gaseous Ru(PhEt)(cod), name: (1,5-cyclooctadiene)(ethylbenzene)ruthenium; r²SCAN-D4//ωB97X-D3(BJ) (remark: not checked against measurements; the ion is at best metastable); anion vertical detachment energy 0.37 eV
alpha-aluminum oxide (R3̄c), iridium interstitial (Irᵢ), net spin 0 μB at charge +1 and 1 μB at charge 0; HISS (remark: one charge is never the lowest (negative U); such values missed their lab check); vertical emission energy if radiative (electron capture at charge +1) 0.95 eV; vertical photoionization energy (electron release from charge 0) 5.44 eV; vertical emission energy if radiative (hole capture at charge 0) 4.00 eV; vertical photoionization energy (hole release from charge +1) 8.49 eV
ruthenium aluminide (RuAl) (Pm3̄m), magnesium replacing ruthenium (Mg_Ru), rich limits set by the pure elements or spontaneous vacancies, ignoring other compounds; RPBE on r²SCAN geometries (remark: not checked against measurements); solution energy (Ru-rich, Mg from bulk Mg) 0.79 eV; solution energy (Al-rich, Mg from bulk Mg) -0.48 eV
Cl on O's site in a stack of orthorhombic Hf0.5Zr0.5O2 between W(001) electrodes with 6.0 more O per nm², 1.5 Å from the electrode's outer plane at interface 1, at a site bonded to 1 W + 2 Zr, 7.5×10¹³ per cm²; LAK (remark: one site in one model; the defect moves or rebonds away from this site; only its sign was checked against measurements); shift of the electron barrier (positive if the effective work function rises) 0.00 eV
glassy InGaZnO₄, O atom (bonded to 2 In and 1 Zn; 3.80 Å from the defect) at interstitial H (charge +1; as a hydroxyl; nearest metals Ga at 2.3 Å, Ga at 2.4 Å, Zn at 2.6 Å, Zn at 2.6 Å and Ga at 2.9 Å); LAK on r²SCAN geometries (remark: such values missed their lab check; a learned potential made the glass); quadrupole coupling C_Q of ¹⁷O 3.12 MHz
gaseous BMe2(OiPr), name: isopropoxydimethylborane; r²SCAN-D4//ωB97X-D3(BJ) (remark: not checked against measurements); vertical ionization energy 9.61 eV; adiabatic ionization energy 8.99 eV
bare Ru(0001), RuO4 adsorbed on a full inhibitor layer of iodoethane (bound by EtI → C2H4* + I* + ½ H2; 2.5 per nm²), less one molecule per cell,, 1.57 nm² cell; optB88-vdW//r²SCAN+rVV10 (remark: not checked against measurements); molecular adsorption energy (negative if bound) -4.21 eV
gaseous TaH3, name: tantalum trihydride; ωB97X-D3(BJ); zero-point energy 0.432 eV